Within LAK on r2SCAN geometries, an H atom (neighbours Ga at 1.69 Å (which has 3 O), In at 2.12 Å (5 O); nearest O at 2.64 and 2.79 Å) at an O vacancy holding two H (charge +2; as one H on metal and a hydroxyl; the missing O was bonded to 2 In, 1 Ga and 1 Zn; nearest metals Ga at 1.9 Å, In at 2.2 Å, In at 2.6 Å, Zn at 2.6 Å and Zn at 3.5 Å) in InGaZnO4 in a low-density amorphous state at 4.75 g/cm³ (remark: such values missed their lab check, which had only other elements; a learned potential made the glass) is found to have a quadrupole coupling C_Q of ²H of 0.046 MHz and a field-gradient asymmetry η of 0.53.
Within LAK on r2SCAN geometries, an H atom (of a hydroxyl; nearest O at 1.001 and 1.71 Å; its O has Ga at 1.88 Å (which has 4 O), Zn at 2.07 Å (5 O), Zn at 2.27 Å (5 O)) at interstitial H (charge +1; as a hydroxyl; nearest metals Ga at 2.2 Å, Zn at 2.4 Å, Zn at 2.5 Å, Zn at 2.6 Å and Ga at 2.7 Å) in amorphous Ga-Zn-O with Ga:Zn = 1:1 (remark: such values missed their lab check, which had only other elements; a learned potential made the glass) is found to have a quadrupole coupling C_Q of ²H of 0.188 MHz and a field-gradient asymmetry η of 0.11.
An H atom (neighbours Ga at 1.66 Å (which has 4 O), In at 1.96 Å (5 O); nearest O at 2.58 and 2.58 Å) at an O vacancy holding one H (charge +1; as H on metal; the missing O was bonded to 3 In and 1 Ga; nearest metals Ga at 1.9 Å, In at 2.2 Å, In at 2.5 Å, In at 2.8 Å and In at 3.2 Å) in amorphous In-Ga oxide (In:Ga = 1:1) was studied in r²SCAN (remark: such values missed their lab check, which had only other elements; a learned potential made the glass), where its quadrupole coupling C_Q of ²H equals 0.061 MHz and its field-gradient asymmetry η equals 0.45.
An H atom (of a hydroxyl; nearest O at 1.030 and 1.49 Å; its O has Zn at 1.95 Å (which has 4 O), Zn at 1.99 Å (4 O), Zn at 2.04 Å (4 O)) at interstitial H (charge +1; as a hydroxyl; nearest metals Zn at 2.4 Å, Zn at 2.6 Å, Zn at 2.6 Å, Zn at 2.6 Å and Zn at 2.7 Å) in amorphous In-Zn oxide (In:Zn = 1:2) was studied in r²SCAN (remark: such values missed their lab check, which had only other elements; a learned potential made the glass; the structure isn't a minimum in HSE06), where its quadrupole coupling C_Q of ²H equals 0.134 MHz and its field-gradient asymmetry η equals 0.03.
An H atom (of a hydroxyl; nearest O at 1.006 and 1.63 Å; its O has In at 2.13 Å (which has 5 O), In at 2.21 Å (5 O), In at 2.47 Å (6 O)) at an O vacancy holding two H (charge +2; as one H on metal and a hydroxyl; the missing O was bonded to 3 In; nearest metals In at 2.0 Å, In at 2.3 Å, In at 2.6 Å, In at 2.9 Å and In at 3.3 Å) in amorphous 5:1:6 indium-gallium-zinc oxide was studied in r²SCAN (remark: such values missed their lab check, which had only other elements; a learned potential made the glass), where its quadrupole coupling C_Q of ²H equals 0.180 MHz and its field-gradient asymmetry η equals 0.06.
Within r²SCAN, an H atom (neighbours In at 1.72 Å (which has 4 O); nearest O at 2.57 and 2.69 Å; H at 2.10 Å) at an O vacancy holding two H (charge +2; as one H on metal and a hydroxyl; the missing O was bonded to 2 In and 2 Zn; nearest metals In at 2.0 Å, Zn at 2.5 Å, In at 2.8 Å, Zn at 3.1 Å and Zn at 3.5 Å) in amorphous In-Ga-Zn oxide (In:Ga:Zn = 1:1:2) (remark: such values missed their lab check, which had only other elements; a learned potential made the glass) is found to have a quadrupole coupling C_Q of ²H of 0.066 MHz and a field-gradient asymmetry η of 0.02.
An H atom (of a hydroxyl; nearest O at 0.971 and 2.22 Å; its O has Zn at 2.08 Å (which has 4 O), In at 2.24 Å (6 O), In at 2.24 Å (5 O)) at interstitial H (charge -1; as a hydroxyl; nearest metals Zn at 2.4 Å, Zn at 2.4 Å, In at 2.6 Å, In at 2.7 Å and In at 2.9 Å) in amorphous In-Ga-Zn oxide (In:Ga:Zn = 3:1:2) was studied in HSE06 on r2SCAN geometries (remark: such values missed their lab check, which had only other elements; a learned potential made the glass; the structure isn't a minimum in HSE06; it may ionize in a larger cell; metals trap two of the electrons, and in HSE06 such forms are almost never as stable as charge +1; includes a lasting rearrangement of the glass), where its quadrupole coupling C_Q of ²H equals 0.284 MHz and its field-gradient asymmetry η equals 0.04.
An H atom (neighbours Zn at 1.69 Å (which has 3 O), In at 1.93 Å (5 O); nearest O at 2.77 and 2.81 Å) at an O vacancy holding two H (charge 0; as two H on metals; the missing O was bonded to 2 In and 2 Zn; nearest metals Zn at 1.9 Å, In at 2.2 Å, Zn at 2.5 Å, In at 2.5 Å and Zn at 3.0 Å) in amorphous 3:1:1 indium-gallium-zinc oxide was studied in HSE06 on r2SCAN geometries (remark: such values missed their lab check, which had only other elements; a learned potential made the glass), where its quadrupole coupling C_Q of ²H equals 0.064 MHz and its field-gradient asymmetry η equals 0.22.
An H atom (neighbours Ga at 1.52 Å (which has 3 O); nearest O at 2.15 and 2.50 Å) at an O vacancy holding one H (charge -1; as H on metal; the missing O was bonded to 2 In and 2 Ga; nearest metals In at 1.5 Å, Zn at 1.7 Å, In at 2.3 Å, Ga at 2.8 Å and Ga at 3.7 Å) in amorphous In-Ga-Zn oxide (In:Ga:Zn = 4:2:3) was studied in r²SCAN (remark: such values missed their lab check, which had only other elements; a learned potential made the glass; metals trap two of the electrons, and in HSE06 such forms are almost never as stable as charge +1), where its quadrupole coupling C_Q of ²H equals 0.087 MHz and its field-gradient asymmetry η equals 0.01.
An H atom (neighbours Ga at 1.65 Å (which has 3 O), Zn at 1.72 Å (3 O); nearest O at 2.79 and 2.80 Å) at an O vacancy holding one H (charge -1; as H on metal; the missing O was bonded to 2 Ga and 1 Zn; nearest metals Ga at 1.8 Å, Zn at 1.9 Å, Ga at 2.7 Å, Ga at 3.1 Å and Ga at 3.4 Å) in amorphous 1:1:4 indium-gallium-zinc oxide was studied in r²SCAN (remark: such values missed their lab check, which had only other elements; a learned potential made the glass; it may ionize in a larger cell; metals trap two of the electrons, and in HSE06 such forms are almost never as stable as charge +1), where its quadrupole coupling C_Q of ²H equals 0.083 MHz and its field-gradient asymmetry η equals 0.18.
An H atom (of a hydroxyl; nearest O at 0.967 and 2.70 Å; its O has Ga at 1.96 Å (which has 5 O), Ga at 2.12 Å (4 O)) at interstitial H (charge -1; as a hydroxyl; nearest metals Ga at 2.4 Å, Ga at 2.7 Å, Ga at 3.6 Å, Ga at 3.7 Å and Ga at 3.7 Å) in amorphous Ga2O3 was studied in HSE06 on r2SCAN geometries (remark: such values missed their lab check, which had only other elements; a learned potential made the glass; metals trap two of the electrons, and in HSE06 such forms are almost never as stable as charge +1), where its quadrupole coupling C_Q of ²H equals 0.308 MHz and its field-gradient asymmetry η equals 0.03.
An H atom (neighbours Zn at 1.60 Å (which has 3 O), In at 2.18 Å (5 O); nearest O at 2.60 and 2.85 Å) at an O vacancy holding one H (charge +1; as H on metal; the missing O was bonded to 2 In, 1 Ga and 1 Zn; nearest metals Zn at 1.9 Å, In at 2.2 Å, Ga at 2.4 Å, In at 2.6 Å and Zn at 3.1 Å) in amorphous In-Ga-Zn oxide (In:Ga:Zn = 2:1:2) was studied in HSE06 on r2SCAN geometries (remark: such values missed their lab check, which had only other elements; a learned potential made the glass), where its quadrupole coupling C_Q of ²H equals 0.066 MHz and its field-gradient asymmetry η equals 0.12.
An H atom (neighbours Zn at 1.91 Å (which has 4 O), In at 2.10 Å (5 O), In at 2.10 Å (5 O); nearest O at 2.58 and 2.66 Å) at an O vacancy holding one H (charge +1; as H on metal; the missing O was bonded to 3 In and 1 Zn; nearest metals Zn at 1.9 Å, In at 2.1 Å, In at 2.2 Å, In at 2.4 Å and In at 3.6 Å) in amorphous In-Ga-Zn oxide (In:Ga:Zn = 4:1:1) was studied in LAK on r2SCAN geometries (remark: such values missed their lab check, which had only other elements; a learned potential made the glass), where its quadrupole coupling C_Q of ²H equals -0.016 MHz and its field-gradient asymmetry η equals 0.52.
An H atom (neighbours Zn at 1.58 Å (which has 3 O), Zn at 1.86 Å (4 O); nearest O at 2.38 and 2.58 Å) at interstitial H (charge -1; as H on metal; nearest metals Zn at 1.6 Å, Zn at 1.9 Å, Zn at 2.8 Å, Zn at 3.0 Å and In at 3.1 Å) in amorphous 2:1:3 indium-gallium-zinc oxide was studied in LAK on r2SCAN geometries (remark: such values missed their lab check, which had only other elements; a learned potential made the glass; the structure isn't a minimum in HSE06; usually not the lowest form at this charge), where its quadrupole coupling C_Q of ²H equals 0.086 MHz and its field-gradient asymmetry η equals 0.09.
Within LAK on r2SCAN geometries, an H atom (neighbours Zn at 1.78 Å (which has 4 O), In at 1.93 Å (5 O), Zn at 2.01 Å (4 O); nearest O at 2.31 and 2.56 Å) at interstitial H (charge -1; as H on metal; nearest metals Zn at 1.8 Å, In at 1.9 Å, Zn at 2.0 Å, Zn at 3.0 Å and In at 3.1 Å) in amorphous In-Zn-O with In:Zn = 1:1 (remark: such values missed their lab check, which had only other elements; a learned potential made the glass; it may ionize in a larger cell; usually not the lowest form at this charge) is found to have a quadrupole coupling C_Q of ²H of 0.053 MHz and a field-gradient asymmetry η of 0.31.
An H atom (neighbours Zn at 1.71 Å (which has 5 O), Zn at 1.72 Å (4 O); nearest O at 2.33 and 2.62 Å) at interstitial H (charge -1; as H on metal; nearest metals Zn at 1.7 Å, Zn at 1.7 Å, In at 2.6 Å, Zn at 2.8 Å and Zn at 3.0 Å) in amorphous In-Zn-O with In:Zn = 1:3 was studied in r²SCAN (remark: such values missed their lab check, which had only other elements; a learned potential made the glass; usually not the lowest form at this charge; includes a lasting rearrangement of the glass), where its quadrupole coupling C_Q of ²H equals 0.063 MHz and its field-gradient asymmetry η equals 0.26.
Within r²SCAN, an H atom (neighbours Ga at 1.66 Å (which has 3 O), Zn at 1.78 Å (3 O), Zn at 2.20 Å (3 O); nearest O at 2.70 and 2.72 Å) at an O vacancy holding two H (charge 0; as two H on metals; the missing O was bonded to 1 In, 1 Ga and 2 Zn; nearest metals Ga at 1.8 Å, Zn at 1.8 Å, Zn at 2.5 Å, In at 2.9 Å and Zn at 3.5 Å) in amorphous 1:3:6 indium-gallium-zinc oxide (remark: such values missed their lab check, which had only other elements; a learned potential made the glass; includes a lasting rearrangement of the glass) is found to have a quadrupole coupling C_Q of ²H of 0.069 MHz and a field-gradient asymmetry η of 0.32.
Within LAK on r2SCAN geometries, an H atom (neighbours Zn at 1.72 Å (which has 3 O), Zn at 1.75 Å (3 O), Zn at 2.00 Å (2 O); nearest O at 2.49 and 2.79 Å) at an O vacancy holding one H (charge -1; as H on metal; the missing O was bonded to 4 Zn; nearest metals Zn at 1.4 Å, Zn at 1.6 Å, Zn at 1.8 Å, Zn at 2.2 Å and Zn at 3.6 Å) in amorphous Ga-Zn-O with Ga:Zn = 1:5 (remark: such values missed their lab check, which had only other elements; a learned potential made the glass; metals trap two of the electrons, and in HSE06 such forms are almost never as stable as charge +1) is found to have a quadrupole coupling C_Q of ²H of -0.040 MHz and a field-gradient asymmetry η of 0.13.
Within HSE06 on r2SCAN geometries, an H atom (neighbours In at 2.02 Å (which has 5 O), In at 2.03 Å (4 O); nearest O at 2.48 and 2.77 Å) at interstitial H (charge -1; as H on metal; nearest metals In at 2.0 Å, In at 2.0 Å, Zn at 2.4 Å, Zn at 2.8 Å and In at 3.6 Å) in amorphous 5:1:3 indium-gallium-zinc oxide (remark: such values missed their lab check, which had only other elements; a learned potential made the glass; usually not the lowest form at this charge; the sign means little, as η is near 1) is found to have a quadrupole coupling C_Q of ²H of -0.025 MHz and a field-gradient asymmetry η of 0.97.
An H atom (neighbours In at 1.84 Å (which has 5 O), Ga at 2.15 Å (4 O); nearest O at 2.59 and 2.72 Å) at interstitial H (charge -1; as H on metal; nearest metals In at 1.8 Å, Ga at 2.1 Å, Ga at 3.1 Å, Ga at 3.4 Å and Ga at 3.7 Å) in amorphous In-Ga-O with In:Ga = 1:2 was studied in HSE06 on r2SCAN geometries (remark: such values missed their lab check, which had only other elements; a learned potential made the glass; usually not the lowest form at this charge), where its quadrupole coupling C_Q of ²H equals 0.057 MHz and its field-gradient asymmetry η equals 0.07.
Within HSE06 on r2SCAN geometries, an H atom (of a hydroxyl; nearest O at 0.978 and 2.07 Å; its O has Ga at 2.12 Å (which has 6 O), In at 2.18 Å (6 O), In at 2.33 Å (6 O)) at interstitial H (charge +1; as a hydroxyl; nearest metals In at 2.6 Å, In at 2.8 Å, Ga at 2.8 Å, In at 2.9 Å and Ga at 3.1 Å) in amorphous 2:1:1 indium-gallium-zinc oxide (remark: such values missed their lab check, which had only other elements; a learned potential made the glass) is found to have a quadrupole coupling C_Q of ²H of 0.263 MHz and a field-gradient asymmetry η of 0.06.
An H atom (of a hydroxyl; nearest O at 0.976 and 1.86 Å; its O has Ga at 1.83 Å (which has 4 O), Ga at 2.16 Å (4 O)) at an O vacancy holding two H (charge +2; as one H on metal and a hydroxyl; the missing O was bonded to 3 Ga; nearest metals Ga at 2.0 Å, Ga at 2.2 Å, Ga at 2.6 Å, Ga at 3.2 Å and Ga at 3.4 Å) in amorphous In-Ga oxide (In:Ga = 1:5) was studied in r²SCAN (remark: such values missed their lab check, which had only other elements; a learned potential made the glass), where its quadrupole coupling C_Q of ²H equals 0.256 MHz and its field-gradient asymmetry η equals 0.09.
An H atom (neighbours Zn at 1.63 Å (which has 3 O), Ga at 1.80 Å (4 O); nearest O at 2.51 and 2.52 Å) at interstitial H (charge -1; as H on metal; nearest metals Zn at 1.6 Å, Ga at 1.8 Å, Zn at 2.8 Å, Zn at 2.9 Å and Ga at 2.9 Å) in amorphous 1:3:2 indium-gallium-zinc oxide was studied in HSE06 on r2SCAN geometries (remark: such values missed their lab check, which had only other elements; a learned potential made the glass; usually not the lowest form at this charge), where its quadrupole coupling C_Q of ²H equals 0.069 MHz and its field-gradient asymmetry η equals 0.32.
An H atom (neighbours Ga at 1.55 Å (which has 4 O); nearest O at 2.53 and 2.54 Å; H at 2.02 Å) at an O vacancy holding two H (charge 0; as two H on metals; the missing O was bonded to 1 In and 2 Ga; nearest metals Ga at 1.9 Å, Ga at 2.0 Å, In at 2.3 Å, In at 3.2 Å and Ga at 3.2 Å) in amorphous In-Ga-O with In:Ga = 3:1 was studied in r²SCAN (remark: such values missed their lab check, which had only other elements; a learned potential made the glass), where its quadrupole coupling C_Q of ²H equals 0.076 MHz and its field-gradient asymmetry η equals 0.09.